Al4Ru2CoCu (Amm2, orthorhombic)
functional: PBEsol
ΔEf: -0.6 eV per atom

manganese distannide (MnSn2) (P4/mmm, tetragonal)
functional: LDA
remark: not the ground state; doubtful: it includes the strain energy of another functional's geometry
ΔEf: 0.3 eV per atom
lab value: MnSn2 (tetragonal, I4/mcm): formation enthalpy = -27.4 kJ/mol (298 K)

BaCaPH (P63mc)
functional: r2SCAN
ΔEf: -1.1 eV per atom

lutetium tantalate (LuTaO4) (Cmc21, orthorhombic)
functional: r2SCAN
ΔEf: -3.4 eV per atom

Cd3Dy (Fm-3m, cubic)
functional: PBEsol
remark: not the ground state; doubtful: the cells may be in different spin or electronic states, so their differences needn't come from the stated change
ΔEf: -0.3 eV per atom

In4GaN4As (I-4m2, tetragonal)
functional: vdW-DF-cx
remark: doubtful: it includes the strain energy of another functional's geometry
ΔEf: -0.1 eV per atom

Cu2Ni3Sn2 (C2/m, monoclinic)
functional: OFR2
remark: doubtful: it includes the strain energy of another functional's geometry
ΔEf: 0.1 eV per atom

MnAu8Cu2 (C2/m, monoclinic)
functional: PET-OMat-S (machine-learned potential)
ΔEf: -0.1 eV per atom

Y4S3O4 (Amm2, orthorhombic)
functional: SCAN
remark: doubtful: it includes the strain energy of another functional's geometry
ΔEf: -3.3 eV per atom

SrPdCu4 (P-6m2, hexagonal)
functional: GAM
ΔEf: 0.0 eV per atom

Fe2NiPdTe8 (C2/m, monoclinic)
functional: MACE-MPA-0 (machine-learned potential)
ΔEf: -0.2 eV per atom

LaPdSn4 (Cmcm)
functional: PET-OMAD-S (machine-learned potential)
ΔEf: -0.6 eV per atom

Nb6CoRh (Pm-3, cubic)
functional: r2SCAN
ΔEf: -0.2 eV per atom

nickel disilicide (NiSi2) (Pnnm, orthorhombic)
functional: MACE-MPA-0 (machine-learned potential)
ΔEf: -0.2 eV per atom
lab value: NiSi2 (Fm-3m): formation enthalpy = -86.5 kJ/mol (298 K)

Pt2CoNi9 (P4/mmm, tetragonal)
functional: TM
remark: doubtful: it includes the strain energy of another functional's geometry
ΔEf: 0.0 eV per atom

BaAu2Ge (P63/mmc)
functional: LDA
remark: doubtful: it includes the strain energy of another functional's geometry
ΔEf: -0.5 eV per atom

InFeRh4Al2 (P4/mmm, tetragonal)
functional: optB88-vdW
remark: not the ground state; doubtful: it includes the strain energy of another functional's geometry
ΔEf: -0.6 eV per atom

Hf2VS4Se2 (P3m1, trigonal)
functional: rev-vdW-DF2
ΔEf: -1.2 eV per atom

LaIrGe2 (Cmcm, orthorhombic)
functional: r²SCAN+SOC
remark: doubtful: it includes the strain energy of another functional's geometry
ΔEf: -0.9 eV per atom

Cs3SbF6 (R3, rhombohedral)
functional: r2SCAN
ΔEf: -2.8 eV per atom

As7PS12 (Pm, monoclinic)
functional: r²SCAN+D3(BJ)
ΔEf: -0.2 eV per atom

HfMn2P2 (I4/mmm)
functional: r2SCAN
ΔEf: -0.7 eV per atom

Rb2InBiCl6 (Fm-3m)
functional: r2SCAN
ΔEf: -1.5 eV per atom

IrSnS4 (P2/m, monoclinic)
functional: r²SCAN+D3(BJ)-ATM
ΔEf: -0.5 eV per atom